First-principles data

the reaction [Cu(H₂O)₄]⁺ + C₂H₈N₂ ⇌ [Cu(C₂H₈N₂)(H₂O)]⁺ + 3 H₂O in water (ligand, in any protonation state: ethylenediamine) was studied in PBE0-D3(BJ)/SMD//B3LYP-D4 with no outer waters (remark: the same calculation in ωB97M-V/SMD missed its lab check; the method's mean absolute error on like measurements is 8.8 log units), where its log₁₀ K_bind (25 °C) equals 13.0. Within ωB97M-V/C-PCM//B3LYP-D4 with no outer waters, the aqueous equilibrium [Zn(SO4)(H2O)5] + SO4²⁻ ⇌ [Zn(SO4)2(H2O)4]²⁻ + H2O (ligand, in any protonation state: sulfate) (remark: the same calculation in ωB97M-V/SMD missed its lab check) is found to have a log₁₀ K_bind (25 °C) of 11.8.